- Sr2Zn2As3 (C2/m), neutral vacant Sr site (Vac_{Sr}), Wyckoff 4i, x = 0.23, y = 0, z = 0.84, strontium-rich growth: r²SCAN unrelaxed defect formation energy 3.47 eV, change in total magnetization 0.0 Bohr magnetons
- K2Hg7 (10-10) surface (P-3m1), outermost layer Hg, subsurface K: r²SCAN workfunction 2.84 eV
- chalcopyrite CuBS2 (1 0 3) surface, outermost layer half a layer of S, subsurface Cu, from the bulk band edges: HSE06 conduction band minimum below the vacuum level 3.70 eV
- KErTe2 (10-11) surface (R-3m), outermost layer half a layer of K, subsurface Te, from the bulk band edges: r2SCAN+rVV10 (remark: 4f levels left out) conduction band minimum below the vacuum level 2.80 eV
- Zr2Te3 (R-3), Te and Zr on each other's sites, charge: 0: r2SCAN+rVV10 site-exchange energy for two neighboring atoms 6.35 eV
- BaSn2O3 (C2/c), H interstitial (H_{i}): r2SCAN with HSE06 band edges trap level Et − Ev (+/−) 1.19 eV, trap depth Ec − Et (+/−) 0.53 eV
- Nb0.75V0.25As2 (C2/m), random-alloy phase: r²SCAN alloy formation energy relative to the end members 14.1 meV atom⁻¹, mixing enthalpy interaction parameter 0.226 eV per shared site, ρ 7.26 g cm⁻³, departure of the cell volume from Vegard's law (positive if larger) 0.3 %
- In4AsP3 (0 1 0) surface (Amm2), outermost layer In2AsP, subsurface In2P2 and, on the other side, outermost layer In2P2, subsurface In2AsP: r2SCAN+rVV10 average surface energy 0.80 J/m², tensile surface stress averaged over both faces and all in-plane directions 0.5 N/m